First-principles data

SnGe2SeTe2 (No. 156), neutral Ge-on-Se antisite defect, 24 atoms per supercell, pure elements as reference; PBE (remark: doubtful); defect formation energy 1.7 eV
W2MoSi6 (No. 21), neutral Mo-on-W antisite defect, 36 atoms per supercell, pure elements as reference; PET-OMat-S (machine-learned potential); defect formation energy -0.6 eV